DFT results

1. Ca2RhPt3 [R-3m], Au substituting for Pt, 1 in 12: DFT-HSE06 mean density of states in a window of roughly ±0.4 eV centred on E$_{F}$ 0.427 states/eV per atom
2. Hf$_{3}$N [No. 182], Mo-on-Hf substitution, sublattice concentration 1/18: DFT-HSE06 mean density of states in a window of roughly ±0.4 eV centred on E$_{F}$ 0.366 states/eV per atom
3. Mn2B [I4/mcm]: HISS mean density of states in a window of roughly ±0.4 eV centred on E$_{F}$ 0.556 states/eV per atom
4. LaYAuSi$_{3}$ [No. 69], Zn-on-Au substitution, sublattice concentration 1/4: r2SCAN+SOC mean density of states in a window of roughly ±0.4 eV centred on E$_{F}$ 0.330 states/eV per atom
5. Nb$_{3}$B$_{2}$ [No. 127], Ga-on-Nb substitution (12-fold site), sublattice concentration 1/18: DFT-HSE06 mean density of states in a window of roughly ±0.4 eV centred on E$_{F}$ 0.264 states/eV per atom
6. IrPd$_{3}$Ge$_{2}$Si$_{2}$ [No. 6], Bi-on-Ge substitution (site 1 of 2), sublattice concentration 1/8: DFT-r2SCAN mean density of states in a window of roughly ±0.4 eV centred on E$_{F}$ 0.260 states/eV per atom
7. Ta4Nb2C3 [P31m], neutral Ta vacancy (site 1 of 2), 27-atom cell: DFT-HSE06 mean density of states in a window of roughly ±0.4 eV centred on E$_{F}$ 0.337 states/eV per atom
8. CsAgCl3 [I4/mmm], Ba substituting for Cs, 1 in 6: vdW-DF2 mean density of states in a window of roughly ±0.4 eV centred on E$_{F}$ 0.310 states/eV per atom
9. CoPd$_{9}$Cu$_{2}$ [No. 123], neutral H in an interstitial position, 48-atom supercell: r2SCAN+rVV10 (remark: not the ground state) mean density of states in a window of roughly ±0.4 eV centred on E$_{F}$ 0.888 states/eV per atom, spin polarization P close to the Fermi level -20.14 %, highest spin moment of any atom 2.341 μB
10. La$_{6}$Ir$_{2}$CoAu [No. 146], Rh-on-Ir substitution (next to 1 Au and 6 La), sublattice concentration 1/6: DFT-r2SCAN mean density of states in a window of roughly ±0.4 eV centred on E$_{F}$ 0.787 states/eV per atom
11. Pt$_{2}$Ge [No. 157], Sb-on-Pt substitution (10-fold site), sublattice concentration 1/18: rev-vdW-DF2 mean density of states in a window of roughly ±0.4 eV centred on E$_{F}$ 0.337 states/eV per atom
12. NaZr$_{2}$AsTe$_{2}$ [No. 166], neutral Te self-interstitial, 24-atom supercell: DFT-r2SCAN mean density of states in a window of roughly ±0.4 eV centred on E$_{F}$ 0.270 states/eV per atom